At the PBEsol, on the structure from r²SCAN+rVV10, of the electrons alone, at long wavelengths level, Cs2SiSb2 (Ibam) shows a PBEsol refractive index of 2.732 and a birefringence Δn calculated with PBEsol of 0.781.